ordered In0.6Ga0.2Al0.2Sb [R3m] by OFR2 (remark: doubtful: it includes the strain energy of another functional's geometry) → energy of formation -0.2 eV per atom
Nb4Cu [Fmmm] by DFT-HSE06 → energy of formation 0.0 eV per atom